The (0 0 1) face of bismutocolumbite (bismuth orthoniobate) was studied in DFT-r2SCAN, where its E_surf equals 0.80 J/m^2. Within DFT-r2SCAN, an O6Ta2V(1 0 0) slab in No. 136 is found to have an E_surf of 1.42 J/m^2.